Computed values

* Bi2Sn2KRb (space group P3m1), substitutional tellurium impurity at the bismuth site (site 2 of 2), on 1 of 8 sublattice sites: r2SCAN+SOC (remark: doubtful) substitution energy -0.22 eV
* La4Ni3Sb8 (space group Fmm2), neutral Ni vacancy (site 1 of 2), 30-atom cell, from the pure elements: AM05 (remark: doubtful: it includes the strain energy of another functional's geometry) ΔEf 0.67 eV